{"formula": "W4BeB4", "sg": "Cmcm", "case": "(131) face", "xc": "DFT-r2SCAN", "work function [eV]": 4.77}
{"formula": "TiTaAuN", "sg": "R-3m", "xc": "DFT-r2SCAN", "formation energy [eV/atom]": -0.99}
{"formula": "Pd5Se4", "sg": "P21/c", "xc": "DFT-r2SCAN", "formation energy [eV/atom]": -0.33}
{"formula": "CdZn2F6", "sg": "P42/mnm", "xc": "DFT-r2SCAN", "electronic permittivity by r2SCAN": 2.43}
{"formula": "CsLa2AgSe4", "sg": "C2/m", "xc": "r2SCAN+rVV10", "computed band gap [eV]": 0.31}
{"formula": "FeIr", "sg": "Pm-3m", "xc": "DFT-r2SCAN", "bulk modulus [GPa]": 256}
{"formula": "KC6", "sg": "P63/mmc", "xc": "r2SCAN+rVV10", "volume [Å³/atom]": 12.0}
{"formula": "AgMgAlS3", "sg": "C2221", "case": "substitutional P impurity at the S site (P_S)", "xc": "r2SCAN, against HSE06's band edges", "defect's donor level, below the conduction-band bottom [eV]": 2.29, "dopant acceptor level above the valence-band top [eV]": 1.57, "defect's deepest level, from the nearer band edge [eV]": 1.23}
{"formula": "PdBi3", "sg": "Im-3", "case": "(100) surface, slab: large", "xc": "DFT-r2SCAN", "adsorption energy of H by r2SCAN [eV]": 0.21, "adsorption energy of CO by r2SCAN [eV]": -0.67, "adsorption energy of H less that of CO by r2SCAN [eV]": 0.89}
{"formula": "Cu5Sn4Sb2", "sg": "P-3m1", "xc": "DFT-r2SCAN", "magnetic moment [μB/atom]": 0.00}
{"formula": "PtTlPb", "sg": "F-43m", "case": "(110) face", "xc": "r2SCAN+rVV10", "surface energy [J/m2]": 0.77}
{"formula": "ordered Cd0.5Zn0.5Te", "sg": "R3m", "xc": "r2SCAN+rVV10, harmonic", "lowest optical phonon at Γ (negative if imaginary) by r2SCAN [cm⁻¹]": 33, "highest phonon at Γ without the LO shift by r2SCAN [cm⁻¹]": 176, "lowest phonon among the waves that double the cell (negative if imaginary) by r2SCAN [cm⁻¹]": 25, "most imaginary phonon (negative, or 0 if there is none) by r2SCAN [cm⁻¹]": 0, "top of the phonon spectrum by r2SCAN [cm⁻¹]": 195, "mean phonon frequency by r2SCAN [cm⁻¹]": 113}
{"formula": "KLi9Ba17Sc9Si18", "sg": "Pmm2", "xc": "r2SCAN+rVV10", "mean energy of a set of vacancies [eV]": 1.75}
{"formula": "RuBe2", "sg": "P-62m", "xc": "DFT-r2SCAN", "density [g/cm³]": 6.27, "energy above competing phases [meV/atom]": 449, "cohesive energy [eV/atom]": 4.61, "states at Fermi level [per eV per atom]": 0.46}
{"formula": "KLiSn2O2F6", "sg": "Pnma", "xc": "derived from HSE06, and from the study of self-trapping (r2SCAN, with the carrier's self-interaction removed), with any spin-orbit correction", "computed band gap, with any spin-orbit shift, less the depth of the self-trapped hole's level [eV]": 1.34}
{"formula": "Ni3RhTe8", "sg": "R-3", "xc": "DFT-r2SCAN", "bulk modulus [GPa]": 67}
{"formula": "Ca3Si2Se6", "sg": "C2/m", "case": "(001) face", "xc": "DFT-r2SCAN", "surface energy [J/m2]": 0.41}
{"formula": "selenium dioxide (SeO2)", "sg": "Pbcm", "xc": "DFT-r2SCAN", "formation energy [eV/atom]": -0.67, "expt.": "SeO2 (P42/mbc): formation enthalpy = -225.4 kJ/mol (298 K)"}
{"formula": "Hf5Ge4", "sg": "Pnma", "xc": "DFT-r2SCAN", "shear modulus [GPa]": 80, "Young's modulus [GPa]": 201}
{"formula": "Rb2LaTi2O6F", "sg": "I4/mmm", "xc": "DFT-HSE06", "computed least direct gap [eV]": 4.43, "computed band gap with spin-orbit coupling [eV]": 4.00, "density [g/cm³]": 5.02, "energy above competing phases [meV/atom]": 27}
{"formula": "PbSc2ZrS6", "sg": "C2/m", "xc": "r2SCAN+rVV10", "magnetic moment [μB/atom]": 0.00}
{"formula": "Zn3OF4", "sg": "Cmcm", "xc": "r2SCAN+rVV10", "volume [Å³/atom]": 12.2}
{"formula": "Nb4O9(O2)", "sg": "P1", "xc": "DFT-HSE06", "computed least direct gap [eV]": 3.76, "computed band gap with spin-orbit coupling [eV]": 3.59}
{"formula": "Mg2OS", "sg": "Pmmn", "case": "(001) face", "xc": "DFT-r2SCAN", "ionization potential [eV]": 5.45}